{"formula": "Cu1 Ga1 Hg2 S4", "sg": "I-4, #82", "case": "point defect Hg(Cu)", "xc": "HSE06", "(1+/0) CTL above the VBM [eV]": 0.98, "(1+/0) CTL below the CBM [eV]": 0.00}
{"formula": "zircon-type HfSiO₄", "case": "La(Hf)-B(Si) associate", "xc": "HSE06", "remark": "the host may rearrange around B_Si–La_Hf(+1); shallow levels aren't counted", "most positive stable charge state [e]": 1}